Computed values

[LC-ωPBE-D3(BJ)/SMD//B3LYP-D4] reaction H2O2 + Ge(OH)(GeH3)2(SiH3) → H2O + Ge(OH)(GeH3)2(OSiH3) in aqueous solution, in pure water, 1 M undissociated molecules, continuum solvation only (remark: checked against only a few measurements): Gibbs energy of reaction at 25 °C = -436.9 kJ/mol